Within ωB97X-D3(BJ), the gas-phase oxidative addition Ru(CH2CHCH2)2 + N2H4 → Ru(CH2CHCH2)2(NH2)2 is found to have a Hirshfeld charge on the Ru in the first reactant of 0.36 e, a N-N distance (reacting bond in the second reactant) of 1.42 Å, a N-N Mayer bond order (reacting bond in the second reactant) of 1.08 and a Hirshfeld charge on the N at the reaction site in the second reactant of -0.23 e.